Sc$_6$MoO$_{12}$ (No. 148) / PET-OMAD-S (machine-learned potential) / frequency of the lowest Γ-point optical mode (negative values denote imaginary frequencies): 122.7 cm^-1
YLuP (No. 129) / PET-OMAD-S (machine-learned potential) / frequency of the lowest Γ-point optical mode (negative values denote imaginary frequencies): 84.37 cm^-1
Ag$_7$Cu (No. 65) / EAM (force field) / frequency of the lowest Γ-point optical mode (negative values denote imaginary frequencies): 69.35 cm^-1
SiSn (No. 186), under biaxial strain of +1% in the (0001) plane / PET-OMAD-S (machine-learned potential) / frequency of the lowest Γ-point optical mode (negative values denote imaginary frequencies): 47.66 cm^-1
Ni$_7$Pt$_2$ (No. 189) / MACE-MPA-0 (machine-learned potential) / frequency of the lowest Γ-point optical mode (negative values denote imaginary frequencies): 52.61 cm^-1
CaYPd$_2$Sn$_2$ (No. 164) / HSE06 hybrid DFT / frequency of the lowest Γ-point optical mode (negative values denote imaginary frequencies): 71.39 cm^-1
Ru2AgNiAl4 (P4mm) / DFT (PBEsol) / frequency of the lowest Γ-point optical mode (negative values denote imaginary frequencies): 75.65 cm^-1
CoFeBi2O8 (Cmmm) / SevenNet-l3i5 (machine-learned potential) / frequency of the lowest Γ-point optical mode (negative values denote imaginary frequencies): 63.01 cm^-1
MoAu$_8$ (No. 139) / SevenNet-0 (machine-learned potential) / frequency of the lowest Γ-point optical mode (negative values denote imaginary frequencies): 29.90 cm^-1
Sc4InSnC2 (P-6m2) / DFT (PBEsol) / frequency of the lowest Γ-point optical mode (negative values denote imaginary frequencies): 58.24 cm^-1
NdAgIn3 (I4mm) / PET-OMat-S (machine-learned potential) / frequency of the lowest Γ-point optical mode (negative values denote imaginary frequencies): 40.78 cm^-1
C$_{14}$H$_{12}$N$_2$O$_4$ (No. 2) / rVV10 / frequency of the lowest Γ-point optical mode (negative values denote imaginary frequencies): 46.20 cm^-1
CsKNaP (P-3m1) / SevenNet-l3i5 (machine-learned potential) / frequency of the lowest Γ-point optical mode (negative values denote imaginary frequencies): 41.96 cm^-1
CO2 (Pa-3), at 2 GPa / DFT-LDA / frequency of the lowest Γ-point optical mode (negative values denote imaginary frequencies): 94.03 cm^-1
Cd$_3$Pb$_2$Se$_3$TeS (No. 8) / PET-OMat-S (machine-learned potential) / frequency of the lowest Γ-point optical mode (negative values denote imaginary frequencies): 15.91 cm^-1
Lu9Al3O2 (P-3m1) / PET-OMat-S (machine-learned potential) / frequency of the lowest Γ-point optical mode (negative values denote imaginary frequencies): 46.39 cm^-1